Calculated properties

compound; symmetry; system; method; remark; result
Ca2Mg3La; P4/mmm; neutral Mg-on-La antisite, 72-atom cell; MS-B86bl; -; DOS near EF (about ±0.4 eV) 0.885 states/eV per atom
LiCrGe2O6(001) surface; C2/c; film 10.2 angstroms in thickness; PET-OMat-S (machine-learned potential); -; surface energy per unit area 1.06 J m-2
CsPb2F5; I4/mmm; O_F defect (4-fold site), sublattice concentration 1/20; r²SCAN; -; "a-axis length 4.697 angstrom; cell parameter along the c axis 14.00 angstrom; ⟨d⟩ from the doped site to its 2 NNs 2.212 angstrom; relative change in volume per atom -0.286 %"
CaPtIn5; P4/mmm; Co_Pt defect, sublattice concentration 1/4; PBEsol; -; DOS near EF (about ±0.4 eV) 0.360 states/eV per atom
rubidium silver bismuth chloride(100) surface; I4/m; film 3.7 angstroms in thickness; LDA; doubtful: it includes the strain energy of another functional's geometry; surface energy per unit area 0.33 J m-2
Hf3Ti5N8; R-3m; Zr substituting for Hf (site 1 of 2), 16.7% Zr; r²SCAN; -; "a-axis length 3.081 angstrom; cell parameter along the c axis 60.29 angstrom; ⟨d⟩ from the doped site to its 6 NNs 2.268 angstrom; relative change in volume per atom 0.240 %"
Hf2Zr3S7Se3; Cm; sheet, 2 layers; r2SCAN+D3(BJ); -; electron affinity χ 5.19 eV
SrTa4O11; P6322; S substituting for O (site 2 of 3), 1 in 22; optB86b-vdW; -; "theoretical largest energy gap near the Fermi level 2.734 eV; theoretical E_gap (HOMO-LUMO) 2.734 eV"
YScAgCu; F-43m; -; rev-vdW-DF2; doubtful; avg. Fermi velocity vF 3.919 10⁵ m/s
Ag2AsS3; Imm2; -; TASK; -; theoretical band gap 0.00 eV
Nb3Mo3PtAl; R3; neutral V_Pt defect, 32-atom supercell; OFR2; -; DOS near EF (about ±0.4 eV) 0.999 states/eV per atom
V2MnRu3; P4/mmm; -; r²SCAN; not the ground state; net magnetic moment μ 0.78 Bohr magnetons per atom
Zn4SnSi3P8; C2; -; r²SCAN; -; me* 0.40 m0
BaYNO; Pca21; (100) surface, 7.1 Å film; HSE06; -; theoretical band gap 1.79 eV
Ba4O3; P-43m; P_O defect, sublattice concentration 1/12; BEEF-vdW; doubtful; "total spin magnetic moment of the cell 0.003 μB; maximum atom-resolved spin moment 0.000 μB"
CdAl4P4S; Cm; -; PBEsol; doubtful; me* 0.35 m0